First-principles data

| Formula | Symmetry | Case | Method | Remark | Result | measured |
|---|---|---|---|---|---|---|
| Mg<sub>3</sub>Y<sub>3</sub>Hg<sub>3</sub>TlIn<sub>2</sub> | Imm2 | sheared by +0.75% between the [010] and [001] axes | DFT-r2SCAN | - | mean nearest-neighbour distance 3.100 angstrom; distance from magnesium to the closest atom in its first coordination shell 3.067 angstrom; d<sub>max</sub> from Mg to its first coordination shell 3.192 angstrom | - |
| Ru<sub>3</sub>Pt<sub>2</sub>Ni | P3m1 | - | DFT-PBEsol | - | atomic volume 13.5 Å^3/atom | - |
| BaCuSeF | P4/nmm | at the lattice parameters of SrCuSeF | DFT-PBEsol | - | calculated minimum direct energy gap 1.222 eV | BaCuSeF (P4/nmm): band gap 3.0 eV (298 K, bulk, undoped) |
| Cs<sub>2</sub>HfClBr<sub>5</sub> | I4mm | - | DFT-PBEsol | doubtful | hole effective mass m<sub>h</sub>* harmonically averaged over directions 1.192 m_e | - |